Simulation summary

Hf_{Ti} in Ti₂N (dititanium nitride) (P4₂/mnm) (chemical potentials bounded by the elemental phases or spontaneous vacancy formation, competing compounds not considered) was studied in optB86b-vdW on r2SCAN geometries (remark: not checked against measurements), where its defect formation energy of dissolved Hf, Ti-rich chemical potentials, bulk Hf reference equals 0.47 eV and its defect formation energy of dissolved Hf, N-rich chemical potentials, bulk Hf reference equals -1.71 eV. Na on Al's site in NbAl3 (I4/mmm) (the lowest of the inequivalent sites, rich limits set by the pure elements or spontaneous vacancies, ignoring other compounds) was studied in r2SCAN (remark: not checked against measurements), where its defect formation energy of dissolved Na, Nb-rich chemical potentials, bulk Na reference equals 2.03 eV and its defect formation energy of dissolved Na, Al-rich chemical potentials, bulk Na reference equals 2.67 eV. Sb_{Zr} in ZrB₂ (zirconium diboride) (P6/mmm) was studied in r2SCAN (remark: not checked against measurements; may not be converged with the cell's size), where its dissolution energy of Sb with elemental bulk Sb and Zr as reference states equals 7.83 eV. an excess Be atom in non-crystalline NbN (atom relaxed after insertion at the largest voids, unweighted mean over sites) was studied in r2SCAN (remark: not checked against measurements; a learned potential made the glass; the glass settled further at some sites), where its E_sol vs. bulk Be equals -0.26 eV.